r²SCAN ΔSCF on r²SCAN+rVV10 geometries predicts that a C atom (bonded to 2 H, N and C; C-N 1.47 Å, C-C 1.52 Å; one of 2 alike) of intact adsorbed SiH2(NEt2)2 on clean NiSi(010) surface (indexed in Pnma with b as the shortest axis) (θ = 0.44 nm⁻²) (remark: not checked against measurements; the thin slab distorts; the surface is metastable, as it has a lower form) has an initial-state part of the C 1s shift (relative to C bonded to 2 H, N and C in gaseous SiH2(NEt2)2, after adding the adsorbate-free surface's work function) of 1.22 eV.

r²SCAN ΔSCF on r²SCAN+rVV10 geometries predicts that a C atom (in C8H13Pt; bonded to 3 H and C) of the adsorbed product of the step Pt(MeCp)Me3 → Pt(MeCp)Me2* + Me* on bare Cu(111) (coverage 1.14 per nm²) (remark: not checked against measurements; the product may have lower forms) has an initial-state part of the C 1s shift (relative to C bonded to 3 H and C in gaseous Pt(MeCp)Me3, after adding the adsorbate-free surface's work function) of 1.22 eV.

r²SCAN ΔSCF on r²SCAN+rVV10 geometries gives a C atom (bonded to 3 H and C; one of 2 alike) of intact adsorbed acetylacetone (enol) on pristine TiN (100) facet (θ = 0.86 nm⁻²) (remark: not checked against measurements) an initial-state part of the C 1s shift (relative to C bonded to 3 H and C in gaseous Hacac, a mean over 2 such atoms, after adding the adsorbate-free surface's work function) of -1.00 eV.

r²SCAN ΔSCF on r²SCAN+rVV10 geometries gives a C atom (in C2F3O2; bonded to 2 O and C) of the adsorbed product of the step OH* + CF3COOH → O2CCF3* + H2O on β-phase Ga2O3 (010) facet with a hydroxyl layer of 5.8 terminally bound and 5.8 bridge-bonded OH per nm² (θ = 0.73 nm⁻²) (remark: not checked against measurements; the product may have lower forms) a ΔBE_initial-state(C 1s) vs. C bonded to 2 O and C in CF3COOH(g) of -0.48 eV.

r²SCAN ΔSCF on r²SCAN+rVV10 geometries predicts that a C atom (bonded to 3 H and C; C-C 1.51 Å) of intact adsorbed (3-aminopropyl)triethoxysilane on adsorbate-free Ru(0001) (θ = 0.63 nm⁻²) (remark: not checked against measurements) has an initial-state part of the C 1s shift (relative to C bonded to 3 H and C in gaseous APTES, after adding the adsorbate-free surface's work function) of 2.35 eV.

r²SCAN ΔSCF on r²SCAN+rVV10 geometries gives a C atom (bonded to H, 2 C and Co; one of 5 alike) of intact adsorbed CoCp(CO)2 on unpassivated germanium (100) in the p(2×2) tilted-dimer structure (θ = 0.78 nm⁻²) (remark: not checked against measurements) an initial-state part of the C 1s shift (relative to C bonded to H, 2 C and Co in gaseous CoCp(CO)2) of 1.47 eV.

r²SCAN ΔSCF on r²SCAN+rVV10 geometries gives a C atom (in C2HCoO2; bonded to O and Co; one of 2 alike) of the adsorbed product of the step Si-H* + CoCp(CO)2 → Si-Co(CO)2* + CpH on H-terminated Si(100)-(2×1) (one H per dimer atom) (θ = 0.85 nm⁻²) (remark: not checked against measurements; the product may have lower forms) an initial-state part of the C 1s shift (relative to C bonded to O and Co in gaseous CoCp(CO)2) of -0.04 eV.

r²SCAN ΔSCF on r²SCAN+rVV10 geometries gives a C atom (in C11H19O2; bonded to O and 2 C; one of 2 alike) of reacted 2,2,6,6-tetramethyl-3,5-heptanedione (enol) (split into C11H19O2 (on Cu) and H (on O)) on bare Cu2O(111) (coverage 0.81 per nm²) (remark: not checked against measurements; another termination may be more stable; the surface is metastable, as it has a lower form; includes a rearrangement of the slab; other products may be lower) an initial-state part of the C 1s shift (relative to C bonded to O and 2 C in gaseous Hthd, a mean over 2 such atoms) of 1.19 eV.

r²SCAN ΔSCF on r²SCAN+rVV10 geometries gives a C atom (bonded to N and 3 C) of intact adsorbed tBuNH2 on adsorbate-free Rh(111) (θ = 1.01 nm⁻²) (remark: not checked against measurements) an initial-state part of the C 1s shift (relative to C bonded to N and 3 C in gaseous tBuNH2, after adding the adsorbate-free surface's work function) of 1.97 eV.

r²SCAN ΔSCF on r²SCAN+rVV10 geometries gives a C atom (bonded to O and Co) of intact adsorbed CoCp(CO)2 on bare GaN(10-10) (coverage 1.01 per nm²) (remark: not checked against measurements) an initial-state part of the C 1s shift (relative to C bonded to O and Co in gaseous CoCp(CO)2) of 1.01 eV.

r²SCAN ΔSCF on r²SCAN+rVV10 geometries predicts that a C atom (in C2H5S; bonded to 2 H, C and S) of reacted EtSH (split into C2H5S (on La) and H (on O)) on unfunctionalized (0001) face of hexagonal La2O3 (θ = 0.83 nm⁻²) (remark: not checked against measurements; other products may be lower) has an initial-state part of the C 1s shift (relative to C bonded to 2 H, C and S in gaseous EtSH) of -0.60 eV.

r²SCAN ΔSCF on r²SCAN+rVV10 geometries gives a C atom (bonded to N and 3 C; one of 2 alike) of intact adsorbed W(NtBu)2(NMe2)2 on adsorbate-free Ir(111) (θ = 0.63 nm⁻²) (remark: not checked against measurements) an initial-state part of the C 1s shift (relative to C bonded to N and 3 C in gaseous W(NtBu)2(NMe2)2, after adding the adsorbate-free surface's work function) of 1.99 eV.

r²SCAN ΔSCF on r²SCAN+rVV10 geometries gives a C atom (bonded to 2 C and 2 Co) of intact adsorbed dicobalt hexacarbonyl tert-butylacetylene on clean monoclinic HfO2(-111) slab (θ = 0.76 nm⁻²) (remark: not checked against measurements; at best metastable, as a reacted form is lower) an initial-state part of the C 1s shift (relative to C bonded to 2 C and 2 Co in gaseous CCTBA) of -0.28 eV.

r²SCAN ΔSCF on r²SCAN+rVV10 geometries predicts that a C atom (in C5H7CuO2; bonded to O and 2 C; one of 2 alike) of the adsorbed product of the step Cu(acac)2 → Cu(acac)* + acac* on adsorbate-free Al(111) (θ = 0.91 nm⁻²) (remark: not checked against measurements; the product may have lower forms) has a carbon 1s chemical shift (initial-state part, relative to carbon bonded to 4 H in CH4 vapour, after adding the work function of the surface without adsorbates) of 4.01 eV.

r²SCAN ΔSCF on r²SCAN+rVV10 geometries predicts that a C atom (in a molecule with no bond to the surface; bonded to O and 2 C; one of 4 alike) of intact adsorbed Ni(acac)2 on α-cristobalite SiO2(101) with 4.9 single silanols per nm² (coverage 0.61 per nm²) (remark: not checked against measurements) has an initial-state part of the C 1s shift (relative to C bonded to O and 2 C in gaseous Ni(acac)2) of 1.19 eV.

r²SCAN ΔSCF on r²SCAN+rVV10 geometries gives a C atom (in C8H23N4Ti; bonded to 3 H and N; one of 6 alike) of reacted Ti(NMe2)4 (split into C8H23N4Ti (on W) and H (on W)) on adsorbate-free W(110) (θ = 0.88 nm⁻²) (remark: not checked against measurements; other products may be lower) an initial-state part of the C 1s shift (relative to C bonded to 3 H and N in gaseous Ti(NMe2)4, a mean over 8 such atoms, after adding the adsorbate-free surface's work function) of 2.05 eV.